Simulation summary

With r2SCAN+rVV10//rev-vdW-DF2, we obtain for the reaction Mo(CH3C(CH2)(CH3)N)* → Mo* + CH3C(CH2)(CH3)N* on Mo/N-terminated β-Mo2N(001) (remark: the same calculation in rev-vdW-DF2 missed its lab check; the barrier may be too low, as DFT didn't follow the whole path) an activation barrier from the adsorbed reactant of 1.08 eV.
Calculations on the reaction [CHO2]* + HfCp(NMe2)3 → NMe2* + [CHO2]Hf(C5H5)(NMe2)2 (HfCp(NMe2)3 = (cyclopentadienyl)tris(dimethylamido)hafnium) at a full inhibitor layer of HCOOH (bound by HCOOH + OH* → CHO2* + H2O; 4.1 per nm²) on amorphous SiO2 with 4.1 OH per nm² (1.45 nm² cell, gas at 10 Pa) with transition-state theory on HSE06-D3(BJ)//r2SCAN+rVV10 (remark: not checked against measurements; one patch of a glass that a learned potential made; the slab has a lower form; with estimated vibrations) yield a log10 of the net rate per site in s⁻¹, ignoring competing reactions (150 °C) of -19.1, a log10 of the net rate per site in s⁻¹, ignoring competing reactions (250 °C) of -16.6 and a log10 of the net rate per site in s⁻¹, ignoring competing reactions (350 °C) of -14.9.
With rev-vdW-DF2 on r2SCAN+rVV10 geometries, we obtain for the reaction Si-Si + HF → Si-F + H-Si of one molecule with one Si-Si bond in hydrogenated amorphous silicon carbide (SiC:H) with 42% H (modelled as Si40C44H60) (at one 2.21 Å bond picked as typical, with the attacked Si bonded to 1 H, 2 C and 1 Si, and the leaving Si to 3 C and 1 Si at angles of 88°, 100° and 115° to the bond) (remark: the same calculation in r2SCAN+rVV10 missed its lab check on reaction energies; the glass is a bond-switching model; other bonds change too; the attacked bond doesn't fully break) a reaction energy (from the free gas and the empty glass, negative if favourable) of 0.05 eV.
With DFT (PBEsol), we obtain for the Cu–vacancy pair moving on the Pt sublattice in Pt (path: the lowest for long-range travel) (remark: a rival form or path lies close; this method missed its lab check) a migration volume (positive if pressure raises the barrier) of 2.0 Å³, a slope of the migration barrier with tensile biaxial strain in the (111) plane (minimum over orientations) of -57 meV/%, a slope of the migration barrier with tensile biaxial strain in the (111) plane (maximum over orientations) of -19 meV/%, a slope of the migration barrier with tensile strain under uniaxial stress along [100] (minimum over orientations) of -89 meV/% and a slope of the migration barrier with tensile strain under uniaxial stress along [100] (maximum over orientations) of 35 meV/%.
With optB88-vdW//rev-vdW-DF2, we obtain for the reaction Si2H6* → 2 SiH3* on Mo/Si-terminated tetragonal MoSi2(110) (remark: the same calculation in rev-vdW-DF2 missed its lab check; it probably has a faster way to split) an energy of the transition state relative to the gas-phase reactant of -1.56 eV.
Calculations on the reaction TiCpCl* → Ti(Cp)* + Cl* on Si-terminated TiSi(210) (axes b < c < a) with optB88-vdW//rev-vdW-DF2 (remark: the same calculation in rev-vdW-DF2 missed its lab check; the top lies below the separated reactants or products) yield an activation barrier from the adsorbed reactant of 0.93 eV.
With r2SCAN meta-GGA, we obtain for an O atom (bonded to 3 Ga; to 3 Ga and 1 Zn without the defect; 3.75 Å from the defect) at interstitial H (charge -1; as H on metal; nearest metals In at 1.9 Å, In at 1.9 Å, Ga at 3.2 Å, Ga at 3.2 Å and Zn at 3.3 Å) in amorphous InGaZnO4 of low density (4.75 g/cm³) (remark: not checked against measurements; a learned potential made the glass; usually not the lowest form at this charge; includes a lasting rearrangement of the glass; without the cell's charged background, about 0.2 eV higher per unit of positive charge; with the core hole its sign may differ) an initial-state O 1s binding-energy shift (relative to its element's mean in the defect-free film) of 0.52 eV and an initial-state O 1s binding-energy shift (relative to the same atom without the defect) of -0.74 eV.
Calculations on cyclo[C(CHC)CHCCHCHCH]_ad + O_ad → cyclo[C(CHC)CCCHCHCH]_ad + OH_ad on the (0001) surface of Ru with rev-vdW-DF2 (remark: this method missed its lab check; a much lower path may exist) yield an activation barrier from the separately adsorbed reactants of 2.15 eV.